{"compound": "BaSrTl2I6", "space_group": "R3", "method": "SCAN", "hole mass (harmonic mean over directions) [m_e]": 0.966, "median energy of the optical transitions [eV]": 6.142}
{"compound": "SrLaAgSTe2", "space_group": "Cmcm", "method": "PET-OMAD-S (machine-learned potential)", "energy of formation [eV per atom]": -1.37}
{"compound": "Hf2Ir3CuSi4", "space_group": "P-4m2", "method": "HSE06", "energy of formation [eV per atom]": -0.83}
{"compound": "Ba2TaO4", "space_group": "I4/mmm", "method": "r²SCAN", "volume [Å³ per atom]": 16.0}
{"compound": "BaSrScBiO6", "space_group": "R3", "method": "LAK", "volume [Å³ per atom]": 14.7}
{"compound": "Rh2Au", "space_group": "P-3m1", "method": "r²SCAN", "volume [Å³ per atom]": 15.1}
{"compound": "Hf2ZrSnO8", "space_group": "P-42m", "method": "r²SCAN", "lattice constant a [Å]": 5.087, "lattice constant c [Å]": 5.124, "density [g/cm³]": 8.704, "mean distance to the nearest neighbour [Å]": 2.053}
{"compound": "PbAl2O4", "space_group": "P21/m", "method": "LAK", "remark": "doubtful: it includes the strain energy of another functional's geometry", "energy of formation [eV per atom]": -2.73}
{"compound": "WNi4Al3", "space_group": "I4/mmm", "method": "PET-OMat-S (machine-learned potential)", "remark": "without LO-TO splitting", "top optical phonon [cm⁻¹]": 349}
{"compound": "Pd2Te3", "space_group": "R-3m", "method": "PBEsol", "volume [Å³ per atom]": 23.1}
{"compound": "InB6N4As3", "space_group": "Imm2", "system": "(010) in-plane biaxial strain of -0.8%", "method": "r²SCAN", "density of states within about 0.4 eV of the Fermi level [states/eV per atom]": 0.056, "energy relative to the unstrained cell [meV/atom]": 2.121, "mean in-plane stress, positive in tension [GPa]": -3.877}
{"compound": "V5W3Pd4", "space_group": "I4mm", "system": "I4mm order with 67% unlike pairs", "method": "r2SCAN+SOC", "remark": "doubtful: it includes the strain energy of another functional's geometry", "energy relative to the I4mm order with 50% unlike pairs [meV/atom]": -43.60}